DFT results

HSE run on diamond cubic elemental silicon (space group Fd-3m), niobium interstitial (Nb(i)), charge +2, spin 3/2, about Td symmetry, nucleus: Si with 4 Si at 2.34 to 2.36 Å, 4.83 Å from the atom with the most spin, mean of 4 alike (remark: sensitive to the k-mesh) finished: N↑ − N↓ in the atom's Voronoi cell = 0.031 electrons, s-orbital spin population in the atom's PAW sphere = 0.003 electrons, p-projected spin magnetization within the atom's PAW sphere = 0.010 electrons, Nd↑ − Nd↓ in the atom's PAW sphere = 0.002 electrons
DD-PBE0 on HSE06 geometries run on 4H-carborundum (space group P63mc), arsenic-vacancy pair (As(Si)–V(C)), 4H polytype, charge +2, spin 1/2, on the hexagonal site of C and the hexagonal site of Si, about C3v symmetry, nucleus: Si with 3 C at 1.84 to 1.85 Å, 3.18 Å from the atom with the most spin, mean of 3 alike finished: N↑ − N↓ in the atom's Voronoi cell = 0.114 electrons
r2SCAN on HSE06 geometries run on monoclinic HfO2 (space group P21/c), N on O's site next to Si on Hf's site, charge 0, spin 1/2, on the O site with 4 Hf at a mean 2.20 Å, about C1 symmetry, nucleus: Hf with 6 O at 2.03 to 2.23 Å and 1 N at 2.44 Å, 2.44 Å from the atom with the most spin (remark: this charge is never the stable one) finished: N↑ − N↓ in the atom's Voronoi cell = 0.004 electrons